Calculated properties

Compound & Symmetry & System & Theory & Remark & Volume [Å³/atom] \\
\hline
AlPSSe3 & P1, #1 & - & HISS+SOC & - & 25.6 \\
chalcopyrite LiInTe2 & I-42d & - & SevenNet-0 (machine-learned potential) & - & 33.9 \\
TiAlN2 & Cm, #8 & - & DFT-PBEsol & - & 10.4 \\
Nb2MoWSe8 & Pm, #6 & ε_biax = +2% in the (001) plane & GFN1-xTB (tight binding) & doubtful: it relaxed to a cell whose proportions differ from the given one's by over 8% & 18.9 \\